Computed values

compound	symmetry	system	theory	remark	result
one Ir atom on suspended graphene with a tetravacancy of one C and its three nearest neighbours, mono-H-terminated at all 6 rim atoms	-	-	r²SCAN+rVV10	this method missed its lab check; a lower state that displaces an atom of the sheet isn't counted	binding energy at the most stable site, relative to the free atom (positive = bound) 3.05 eV; energy at the most stable site relative to bulk Ir 4.53 eV; energy relative to an adatom on the pristine sheet at its deepest site -1.86 eV
one Sb atom on suspended single-layer 1H-WS2 with two vertically aligned S vacancies, one per face	-	-	rev-vdW-DF2 on r²SCAN+rVV10 geometries	the same calculation in r2SCAN+rVV10 missed its lab check; a lower state that displaces an atom of the sheet isn't counted	binding energy at the most stable site, relative to the free atom (positive = bound) 2.77 eV; energy relative to an adatom on the pristine sheet at its deepest site -2.48 eV
one Cu atom on freestanding graphene containing a 55-77 Stone-Wales defect	-	-	HSE06+rVV10 on r²SCAN+rVV10 geometries	the same calculation in r2SCAN+rVV10 missed its lab check	binding energy at the most stable site, relative to the free atom (positive = bound) 0.65 eV; transition-state energy relative to the isolated atom, for passage through the sheet 4.32 eV; energy relative to an adatom on the pristine sheet at its deepest site -0.40 eV; transition-state energy for passing through the sheet, relative to an adatom on the pristine sheet 4.57 eV
one Ta atom on a perfect, vacancy-free 1H-WS2 ML sheet (freestanding)	-	-	rev-vdW-DF2 on r²SCAN+rVV10 geometries	the same calculation in r2SCAN+rVV10 missed its lab check; a lower state that displaces an atom of the sheet isn't counted	binding energy at the most stable site, relative to the free atom (positive = bound) 3.01 eV
Al	No. 225	Ti-F pair (Ti on Al's site and F off-centre on a vacant Al site), 108-site supercell, 3.52 Å apart, on lattice sites 3.99 Å apart, sharing 2 host neighbours, F beside 3 Al	r2SCAN	this method missed its lab check on indium's pairs in Cu and Ag; may include binding to the vacancy beside F; the interaction reaches far, so further shells and periodic images may matter; may not be converged with the k-mesh	binding energy of the complex (positive if association is favoured) 0.100 eV
one Sr atom on a perfect, vacancy-free 1H-MoSe2 ML sheet (freestanding)	-	-	rev-vdW-DF2 on r²SCAN+rVV10 geometries	the same calculation in r2SCAN+rVV10 missed its lab check	binding energy at the most stable site, relative to the free atom (positive = bound) 1.00 eV; transition-state energy relative to the isolated atom, for passage through the sheet 4.11 eV
lone Ag atom on a free-standing graphene membrane with a divacancy, 4 of its perimeter carbon atoms being replaced by N	-	-	RPBE on r²SCAN+rVV10 geometries	the same calculation in r2SCAN+rVV10 missed its lab check	binding energy at the most stable site, relative to the free atom (positive = bound) 0.92 eV; transition-state energy relative to the isolated atom, for passage through the sheet -0.94 eV; energy relative to an adatom on the pristine sheet at its deepest site -1.16 eV; transition-state energy for passing through the sheet, relative to an adatom on the pristine sheet -1.18 eV
Cu	No. 225	N-O pair (interstitial N and interstitial O), 108-site supercell	PBEsol on rescaled r²SCAN geometries	not checked against measurements	E_bind for the most energetically favourable geometry found (positive if bound) 0.059 eV
single antimony atom on free-standing graphene with a divacancy whose 4 rim carbons each carry one H	-	-	HSE06+rVV10 on r²SCAN+rVV10 geometries	the same calculation in r2SCAN+rVV10 missed its lab check	binding energy at the most stable site, relative to the free atom (positive = bound) 0.21 eV; transition-state energy relative to the isolated atom, for passage through the sheet 2.43 eV; energy relative to an adatom on the pristine sheet at its deepest site -0.02 eV; transition-state energy for passing through the sheet, relative to an adatom on the pristine sheet 2.62 eV
single Pb atom on freestanding pristine monolayer 1T-TiS2	-	-	rev-vdW-DF2 on r²SCAN+rVV10 geometries	the same calculation in r2SCAN+rVV10 missed its lab check	binding energy at the most stable site, relative to the free atom (positive = bound) 3.40 eV; transition-state energy relative to the isolated atom, for passage through the sheet 1.34 eV
one Mn atom on free-standing graphene with a single C vacancy, at 4% biaxial tension	-	-	HSE06+rVV10 on r²SCAN+rVV10 geometries	the same calculation in r2SCAN+rVV10 missed its lab check	binding energy at the most stable site, relative to the free atom (positive = bound) 5.95 eV; transition-state energy relative to the isolated atom, for passage through the sheet -4.59 eV; energy relative to an adatom on the pristine sheet at its deepest site -5.57 eV; transition-state energy for passing through the sheet, relative to an adatom on the pristine sheet -4.21 eV
single Ru adatom on free-standing pristine monolayer 1H-WSe2 under 2% biaxial tensile strain	-	-	HSE06+rVV10 on r²SCAN+rVV10 geometries	the same calculation in r2SCAN+rVV10 missed its lab check	binding energy at the most stable site, relative to the free atom (positive = bound) 2.04 eV; transition-state energy relative to the isolated atom, for passage through the sheet -1.44 eV
Pd on free-standing pristine graphene under +4% biaxial strain (tensile)	-	-	rev-vdW-DF2 on r²SCAN+rVV10 geometries	the same calculation in r2SCAN+rVV10 missed its lab check	binding energy at the most stable site, relative to the free atom (positive = bound) 1.55 eV; transition-state energy relative to the isolated atom, for passage through the sheet 7.59 eV
Ir	No. 225	C-H pair (interstitial C and interstitial H), 108-site supercell, 4.08 Å apart, sharing 1 host neighbour, C beside 6 Ir, H beside 6 Ir	RPBE on rescaled r²SCAN geometries	not checked against measurements	binding energy of the complex (positive if association is favoured) -0.108 eV
one Y atom on a perfect, vacancy-free 1H-MoS2 ML sheet (freestanding)	-	-	RPBE on r²SCAN+rVV10 geometries	the same calculation in r2SCAN+rVV10 missed its lab check	binding energy at the most stable site, relative to the free atom (positive = bound) 1.79 eV; transition-state energy relative to the isolated atom, for passage through the sheet 2.94 eV
Co adatom on freestanding h-BN monolayer with a B vacancy, biaxially stretched by 4%	-	-	r²SCAN+rVV10	this method missed its lab check	binding energy at the most stable site, relative to the free atom (positive = bound) 8.69 eV; energy at the most stable site relative to bulk Co -3.79 eV; energy relative to an adatom on the pristine sheet at its deepest site -7.78 eV